With DFT-r2SCAN, we obtain for a (110)-oriented surface of molybdenum tetraphosphide in No. 15 (top layer half a layer of P, then P) a tensile surface stress averaged over directions of 1.6 N/m.